First-principles data

With LAK + Landauer transport, we obtain for the C-decorated Σ3(111)/[1-10] coherent twin GB in fcc-Ir (interstitially segregated, 5.21 solute atoms per square nanometre) (remark: the same calculation in r2SCAN missed its lab check on pure metals' clean boundaries; the solute hardly binds there; the solute's site lies off the boundary plane; may not be converged) a specific resistance added to the clean boundary's of 0.18 fΩ m², a specific resistance of 0.279 fΩ m², a mean electron reflection probability of 34.2 % and a Landauer conductance per area of 1.223 ×10¹⁵ S/m².

With ωB97M-V/C-PCM//B3LYP-D4, we obtain for the aqueous oxidation of the Si-Sb bond of SiH2(OH)-SbH2 (a cluster model of antimony-doped silicon) by H2O2 with F⁻ (3 additional explicit waters, 1 M preassociated etchant, alternative (not the lowest) path, multistep oxidation) (remark: this method missed its lab check; a structure keeps a stray imaginary mode) a Gibbs energy barrier at 25 °C (largest rise from the reactants or any minimum reached first) of 66.2 kJ/mol.

Calculations on one zirconium atom incorporated on the tantalum sublattice of TaSi<sub>2</sub> at 1.2 Å below the silicon-terminated (10-12) face with RPBE on rescaled rev-vdW-DF2 geometries (remark: the same calculation in rev-vdW-DF2 missed its lab check on pure metals) yield a substitution energy (Zr taken from solid Zr, Ta returned to solid Ta) of -0.54 eV and a segregation energy (from the like site 4.2 Å deep, negative if this site is favored) of -0.50 eV.

With r2SCAN ΔSCF, we obtain for amorphous In-Zn oxide (In:Zn = 1:5) (defect-free) (remark: such values missed their lab check; a learned potential made the glass) a change in the mean binding-energy difference O 1s less Zn 2p (relative to crystalline ZnO, highest of 6 quenched samples) of -0.37 eV and a scatter (1σ) of the change in the mean binding-energy difference O 1s less Zn 2p (over 6 quenched samples) of 0.07 eV.

Calculations on SiH<sub>4</sub> on Si-terminated NiSi<sub>2</sub>(111) with 13.0 Ni atoms per nm² preadsorbed (slab area 1.15 × 10⁻¹⁴ cm² per cell) with RPBE//rev-vdW-DF2 (remark: the same calculation in rev-vdW-DF2 missed its lab check on clean surfaces; it binds differently on the clean surface) yield a change in adsorption energy from the clean surface (positive if weaker) of -1.06 eV.

With LAK with a full core hole on r2SCAN geometries, we obtain for an O atom (of a hydroxyl; neighbours Zn at 2.04 Å (which has 6 O), Zn at 2.06 Å (4 O), In at 2.24 Å (6 O); H at 0.975 Å; 0.98 Å from the defect) at interstitial H (charge +1; as a hydroxyl; nearest metals Zn at 2.4 Å, Zn at 2.5 Å, Ga at 2.6 Å, In at 2.8 Å and Zn at 2.8 Å) in amorphous InGaZnO<sub>4</sub> quenched at 270 K/ps (remark: such values missed their lab check; a learned potential made the glass; includes a lasting rearrangement of the glass) a shift of the onset of the O K-edge absorption (relative to the same atom without the defect) of 1.98 eV and a shift of the centroid of the O K-edge absorption (relative to the same atom without the defect) of 0.88 eV.

Calculations on a freestanding 0.2-nm-thick (112)-oriented thin film of Pt<sub>2</sub>Si (I4/mmm) (1 monolayer, 300 K, transport along [11-1]) with RPBE on rescaled r2SCAN geometries (remark: not checked against measurements) yield a ballistic conductance per width of 2.74 G₀/nm, a ballistic conductance per cross-sectional area of 1.03 ×10¹⁵ S/m², a ratio to the bulk's ballistic conductance per area of 1.31 and a ratio to the bulk's conductivity (at the same constant relaxation time) of 1.24.

Calculations on an O atom (bonded to 1 In and 2 Ga at 1.85 to 2.19 Å) in amorphous In-Ga-Zn-O (In:Ga:Zn = 1:4:1) (quenched sample no. 6, free of defects) with r2SCAN meta-GGA (remark: such values missed their lab check; a learned potential made the glass) yield a quadrupole coupling C_Q of ¹⁷O of 5.03 MHz and a field-gradient asymmetry η of 0.50.

With r2SCAN+rVV10, we obtain for the etch step CHF3(g) → CF2 (near the surface, with no covalent bond to it) + F (on 2 Ga) + H (on 1 O) (CHF3 breaking its C-F bond) on β-Ga<sub>2</sub>O<sub>3</sub>(010) surface without terminating groups (simulation box with 1.37 nm² in-plane area) (remark: the surface is metastable, as it has a lower form) a highest occupied level of the slab (before the step, relative to vacuum) of -6.44 eV, a lowest unoccupied level of the slab (before the step, relative to vacuum) of -4.57 eV and a change in the cell's outward dipole (with the products adsorbed, from the surface before the step) of 0.34 e Å.

With harmonic transition-state theory on rev-vdW-DF2, we obtain for the reaction AlClF* → AlCl* + F* on Al-terminated D023-ZrAl3(110) (remark: this method missed its lab check on barriers) a log10 of the forward rate constant in s⁻¹ (200 °C) of 7.6, a log10 of the forward rate constant in s⁻¹ (300 °C) of 8.6, a log10 of the forward rate constant in s⁻¹ (400 °C) of 9.2 and a log10 of the backward rate constant in s⁻¹ (300 °C, per site at unit coverages) of 10.7.

With ωB97M-V//ωB97X-D3(BJ), we obtain for the gas-phase dissociative ionization e⁻ + Mg(NHMe)(NEtMe) → Mg(NHMe) + NEtMe⁺ (rearranged) + 2 e⁻ (remark: not checked against measurements) a thermochemical threshold energy at 0 K of 8.19 eV.

Calculations on vacancy-assisted Bi migration in Nb (Im-3m) (substituting for Nb, as a complex with a vacant Nb site) with r2SCAN meta-GGA (remark: not checked against measurements) yield a migration barrier (in all three dimensions) of 0.92 eV, a top of the highest hop in which the guest moves (above the lowest guest-vacancy pair) of 0.58 eV and a solute-vacancy binding energy (positive if they attract) of 0.50 eV.

With r2SCAN meta-GGA, we obtain for an O atom (bonded to 1 Ga and 2 Zn; 2.96 Å from the defect) at interstitial H (charge +1; as a hydroxyl; nearest metals Ga at 2.4 Å, Ga at 2.5 Å, Ga at 2.6 Å, In at 2.8 Å and Zn at 2.8 Å) in amorphous In-Ga-Zn-O (In:Ga:Zn = 2:3:1) (remark: not checked against measurements; a learned potential made the glass; without the cell's charged background, about 0.2 eV higher per unit of positive charge; with the core hole its sign may differ) an initial-state O 1s binding-energy shift (relative to its element's mean in the defect-free film) of -0.31 eV and an initial-state O 1s binding-energy shift (relative to the same atom without the defect) of 0.14 eV.

Calculations on an In atom (bonded to 6 O at 2.04 to 2.41 Å) in amorphous indium-zinc oxide (5:1 In:Zn) (quenched sample no. 7, free of defects) with HSE06 on r2SCAN geometries (remark: such values missed their lab check, which had only other elements; a learned potential made the glass) yield a quadrupole coupling C_Q of ¹¹⁵In of -306 MHz.

With HISS + one-dimensional multiphonon theory with HSE06 coupling, we obtain for a C<sub>La</sub> center in A-La<sub>2</sub>O<sub>3</sub> (μ<sub>tot</sub>(q = -3) = 2 μB, μ<sub>tot</sub>(q = -4) = 1 μB) (remark: the same atoms are lower as another defect; such values missed their lab check badly, and real capture can be far faster) a direct multiphonon capture cross-section at 300 K (electron capture at charge -3) of 5.2e-19 cm².

Calculations on Pca2₁ HfO<sub>2</sub> with Al on 3.12% and V on 3.12% of the cation sites (unstressed, one Hf<sub>30</sub>AlVO<sub>64</sub> SQS, uniform polarization inversion, polar → tetragonal → reversed polar) with r2SCAN+rVV10 (remark: this method missed its lab check; the tetragonal structure is distorted; real films switch at far lower fields) yield an intrinsic coercive field from the path's steepest slope (forward) of 12.7 MV/cm and an intrinsic coercive field from the path's steepest slope (backward) of 14.0 MV/cm.

With HSE06 hybrid DFT, we obtain for a nearest-neighbor C<sub>i</sub>–Mg<sub>Si</sub> pair in 4H-SiC (ground-state configuration in each charge state) (remark: it may have changed its form; not checked against measurements) a change in formation energy at -2% biaxial strain in the (001) plane (charge 0) of 690 meV.

Calculations on an O atom (bonded to C; 3.0 Å above the adsorbate-free surface's top heavy atom; one of 3 alike) of intact adsorbed Mo(CO)6 on clean monoclinic HfO<sub>2</sub>(001) surface (adsorbed at an areal density of 0.95/nm²) with HSE06 ΔSCF on r2SCAN+rVV10 geometries (remark: not checked against measurements; the surface is metastable, as it has a lower form; a bond of the surface opens) yield a core-level O 1s binding-energy shift (relative to O bonded to C in gaseous hexacarbonylmolybdenum) of -1.39 eV.

Calculations on random substitution of silicon by indium in TiSi<sub>2</sub> (Fddd) (Si-site fraction 18%, overall site fraction 11.9/100) with r2SCAN on PBEsol geometries yield a rough share of the projected density of states at the Fermi level (on Ti) of 76 %, a rough share of the projected density of states at the Fermi level (on Si) of 12 % and a rough share of the projected density of states at the Fermi level (on In) of 12 %.

Calculations on an O atom (bonded to 2 Ti at 2.14 to 2.33 Å and 3 Zr at 2.22 to 2.37 Å; 2.4 Å from the defect's centre; 1.5 Å outside the electrode's outer plane that the polarization points towards) at a Ti vacancy (in the electrode's outer plane that the polarization points towards) in a stack of TiN(111)/o-Hf<sub>0.5</sub>Zr<sub>0.5</sub>O<sub>2</sub>/TiN(111) capacitor with r2SCAN ΔSCF (remark: atoms' shifts narrowly missed their lab check; one small model of the interface; atoms move off their sites; the stack's own moments are left out; the shift's zero is unsure by a few tenths of an eV) yield a core-level O 1s binding-energy shift (relative to the mean line 3 to 5.5 Å from the metal in the orthorhombic Hf0.5Zr0.5O2 without the defect) of -0.24 eV.

Calculations on TiB<sub>2</sub> (P6/mmm) (AlB<sub>2</sub> structure, sheared on the (0001) plane in the [2-1-10] direction, all other stresses zero) with r2SCAN meta-GGA yield a distance between the Ti-B neighbours that the load stretches most (at 38.5% shear strain) of 2.959 Å.

With LAK with a full core hole on r2SCAN geometries, we obtain for an O atom (neighbours Ga at 1.89 Å (which has 3 O), Zn at 1.98 Å (4 O), In at 2.09 Å (5 O); 2.6 Å from the defect) at an O vacancy (charge 0; the missing O was bonded to 2 In and 1 Ga; nearest metals Ga at 1.6 Å, In at 1.7 Å, In at 2.2 Å, Zn at 3.8 Å and In at 3.9 Å) in amorphous In-Ga-Zn oxide (In:Ga:Zn = 2:1:1) (1 eV broadening, energy scale calibrated to ZnO's measured peak) (remark: such values missed their lab check; a learned potential made the glass) an onset of the O K-edge absorption (where the cross-section reaches 0.25 Mb) of 530.92 eV, a centroid of the O K-edge absorption (over 528 to 548 eV) of 538.36 eV, a peak energy of the O K-edge absorption (1st of 4 peaks) of 533.2 eV, a peak energy of the O K-edge absorption (2nd of 4 peaks) of 535.6 eV, a peak energy of the O K-edge absorption (3rd of 4 peaks) of 537.7 eV and a peak energy of the O K-edge absorption (4th of 4 peaks) of 541.5 eV.

With r2SCAN on HSE06 geometries, we obtain for a nearest-neighbor Ga<sub>Zr</sub>–F<sub>O</sub> pair in monoclinic ZrO<sub>2</sub> (charge +1, spin 1/2, on the O site with 3 Zr at a mean 2.09 Å, about C1 symmetry, nucleus: O with 3 Zr at 2.03 to 2.18 Å, 2.91 Å from the atom with the most spin) (remark: a lower, rearranged state exists) a quadrupole coupling eQVzz/h of ¹⁷O of -1.09 MHz and a net spin on the atom (in its Voronoi cell) of 0.035 electrons.

Calculations on the F-43m AlP host with tellurium incorporated at 1.56% of the phosphorus lattice positions (3.8×10²⁰ cm⁻³) (without spin-orbit coupling, periodic arrangement of neutral dopant atoms, undoped bulk r2SCAN cell dimensions) with LAK on r2SCAN geometries (remark: the same calculation in HSE06 missed its lab check) yield a Fermi level above the valence band edge of 2.583 eV, an optical effective mass of the electrons of 0.415 m_e and a unscreened plasma energy of 1.12 eV.